HfO2:Al,V (3.12 and 3.12 cat%, respectively) in the monoclinic P21/c phase, fully relaxed Hf30AlVO64 supercell, one special quasi-random structure / PBEsol (remark: not checked against measurements) / ΔE relative to the polar Pca2_1 phase: -61.5 meV per formula unit